{"formula": "Cu6 Pd2 Sn3", "sg": "C2/m", "xc": "PET-OMat-S (machine-learned potential)", "formation energy [eV/atom]": -0.11}
{"formula": "Ag1 Au5 Pd6", "sg": "P2/m", "xc": "r²SCAN+SOC", "remark": "doubtful: it includes the strain energy of another functional's geometry", "formation energy [eV/atom]": -0.11}